Simulation summary

Crystal & Symmetry & Case & Method & Result \\
\hline
La$_2$Si$_3$O$_9$ & No. 176 & neutral oxygen vacancy defect (2-fold site), supercell size: 28 atoms & DFT-LDA & calculated widest gap near the Fermi level 3.721 eV; calculated gap between filled and empty levels 3.721 eV \\
C15b Laves phase MgCu$_4$Sn & - & aluminum-on-magnesium substitution, site fraction 1/4 & DFT (PBEsol) & density of states within about 0.4 eV of the Fermi level 0.174 states/eV per atom \\
AgGaNBr & R3m & - & r2SCAN meta-GGA & formation energy -0.27 eV per atom \\
BaMg$_2$N$_2$ & - & (110) slab, ~11 Å thick, indexed on the ordered crystal's axes, outermost Ba replaced by Ca & HSE06 hybrid DFT & ionization energy 3.84 eV \\